Calculated properties

* hydroxylated α-Al2O3(0001), with 15.3 bridging OH per nm², C atom (in a molecule with no bond to the surface; bonded to 4 C; C-C 1.53 to 1.54 Å) of intact adsorbed 2,2,6,6-tetramethyl-3,5-heptanedione (enol), coverage 0.73 per nm²: PBEsol ΔSCF on r2SCAN+rVV10 geometries (remark: not checked against measurements) core-level C 1s binding-energy shift (relative to C bonded to 4 C in gaseous Hthd, 1.53, 1.53, 1.54 and 1.54 Å from its heavy neighbours) -0.54 eV
* hydroxylated (-111) face of monoclinic-phase ZrO2 bearing 4.5 bridging OH groups per square nanometer, C atom (bonded to H and 2 C; one of 2 alike) of intact adsorbed pyrrole, surface concentration Γ = 0.75 nm⁻²: r2SCAN ΔSCF on r2SCAN+rVV10 geometries (remark: not checked against measurements) core-level C 1s binding-energy shift (relative to C bonded to H and 2 C in gaseous pyrrole) -0.77 eV, initial-state part of the C 1s shift (relative to C bonded to H and 2 C in gaseous pyrrole) 0.45 eV, final-state (screening) part of the C 1s shift (relative to C bonded to H and 2 C in gaseous pyrrole) -1.22 eV
* bare Ir(111), C atom (bonded to 2 H and 2 C; one of 5 alike) of intact adsorbed (1,5-cyclooctadiene)(ethylcyclopentadienyl)iridium, coverage 0.63 per nm²: r2SCAN ΔSCF on r2SCAN+rVV10 geometries (remark: not checked against measurements; partly dissociated, with a bond stretched by over 18%) core-level C 1s binding-energy shift (relative to C bonded to 2 H and 2 C in gaseous Ir(EtCp)(cod), a mean over 5 such atoms, after adding the adsorbate-free surface's work function) -0.35 eV, initial-state part of the C 1s shift (relative to C bonded to 2 H and 2 C in gaseous Ir(EtCp)(cod), a mean over 5 such atoms, after adding the adsorbate-free surface's work function) 1.79 eV, final-state (screening) part of the C 1s shift (relative to C bonded to 2 H and 2 C in gaseous Ir(EtCp)(cod), a mean over 5 such atoms, after adding the adsorbate-free surface's work function) -2.14 eV
* bare β-Si3N4(10-10), C atom (in C6H6N; bonded to H and 2 C; one of 4 alike) of reacted aniline (split into C6H6N (on Si) and H (on N)), coverage 0.76 per nm²: r2SCAN ΔSCF on r2SCAN+rVV10 geometries (remark: not checked against measurements; other products may be lower; less sure, as electrons probably drifted into a level that the hole pulls down) core-level C 1s binding-energy shift (relative to C bonded to H and 2 C in gaseous aniline, a weighted mean over 5 such atoms) 1.07 eV, final-state (screening) part of the C 1s shift (relative to C bonded to H and 2 C in gaseous aniline, a weighted mean over 5 such atoms) -1.19 eV